{"compound": "Ba3CaRu2O9", "space_group": "P-3m1", "system": "at a temperature of 300 K", "method": "r2SCAN meta-GGA", "lattice thermal conductivity (a) [W/(m K)]": 4.3, "lattice thermal conductivity (b) [W/(m K)]": 4.3, "lattice thermal conductivity (c) [W/(m K)]": 3.7}
{"compound": "BaCaZnP2", "space_group": "Cmc2_1", "method": "r2SCAN and r2SCAN+rVV10", "refractive indices for light polarised (along a)": 2.987, "refractive indices for light polarised (along b)": 2.980, "refractive indices for light polarised (along c)": 2.955}
{"compound": "Sr2LuIrO6", "space_group": "P2_1/c", "method": "r2SCAN meta-GGA", "remark": "without LO-TO splitting", "highest zone-center phonon [cm-1]": 775}
{"compound": "AgMg2InSe4", "space_group": "I-42m", "system": "free carriers (electrons)", "method": "HSE06 + spin-orbit coupling", "Seebeck coefficient at 300 K (doping 1e+18 per cm³) [μV/K]": -272, "Seebeck coefficient at 300 K (doping 1e+19 per cm³) [μV/K]": -106, "Seebeck coefficient at 300 K (doping 1e+20 per cm³) [μV/K]": -28}